Simulation summary

Formula & Symmetry & Case & Method & Result & observed \\
\hline
cubic lead(IV) oxide & Pa-3 & - & r2SCAN & bulk modulus 86 GPa & PbO2 (rutile type, P42/mnm): bulk modulus 175 GPa \\
orthorhombic LaCo$_5$Si$_3$ & Cmcm & - & r2SCAN & formation energy -0.46 eV/atom & - \\
CsTaWN4 & P63 & (21-30) surface & r2SCAN+rVV10 & surface energy 1.66 J/m2 & - \\
Li2ZnSi2Te2Se4 & P1 & - & HSE06 & theoretical band gap 2.54 eV & - \\